DFT results

We ran PBEsol on orthorhombic CrGa₂O₈Te (No. 65) (on the lattice of In2CrTeO8) and found that its average DOS within approximately ±0.4 eV of the Fermi level is 0.201 states/eV per atom, its degree of spin polarisation around E_F is 86.82 % and its maximum local spin moment is 2.048 Bohr magnetons. We ran rev-vdW-DF2 on W5Se8Te2 (P3m1) (remark: doubtful: the cell isn't fully relaxed) and found that its average DOS within approximately ±0.4 eV of the Fermi level is 0.438 states/eV per atom. When tetragonal AsMnMo (No. 129) (+3% uniaxial strain along [100]) is calculated with optB86b-vdW, the average DOS within approximately ±0.4 eV of the Fermi level is 0.741 states/eV per atom and the maximum local spin moment is 2.924 Bohr magnetons. When monoclinic MnNi₂ (No. 12) (+2.25% uniaxial strain along [010]) is calculated with r2SCAN, the average DOS within approximately ±0.4 eV of the Fermi level is 1.002 states/eV per atom and the maximum local spin moment is 3.652 Bohr magnetons. We ran PBEsol on trigonal C₄Si₂TiW (No. 156) (P3m1 order with 30% unlike pairs) (remark: doubtful: the average over energy may be far from the value at the Fermi level itself, and can even change the other way) and found that its average DOS within approximately ±0.4 eV of the Fermi level is 0.329 states/eV per atom. When hexagonal As₄Co₆Mg (No. 187) is calculated with PBEsol+SOC, the average DOS within approximately ±0.4 eV of the Fermi level is 0.675 states/eV per atom. We ran rVV10 on rhombohedral Cr₉W₄ (No. 166) and found that its average DOS within approximately ±0.4 eV of the Fermi level is 1.134 states/eV per atom. When tetragonal N₅OV₆ (No. 139) is calculated with PBEsol, the average DOS within approximately ±0.4 eV of the Fermi level is 0.752 states/eV per atom.